{"compound": "As4 Ca3 Pd2", "space_group": "C2/m", "system": "v_{As}⁰ (next to 2 As and 1 Pd), 36-atom supercell", "method": "r2SCAN", "DOS within ~0.4 eV of EF [states/eV per atom]": 0.317}